Computed values

lithium orthothiophosphate (space group I-42m) was studied in PBEsol, where its V/N equals 19.1 Å3/atom.
ordered Si0.5Ge0.25Sn0.25 (space group P3m1) was studied in PBEsol, where its density of states N(E) averaged over approximately EF ± 0.2 eV equals 0.150 states/eV per atom.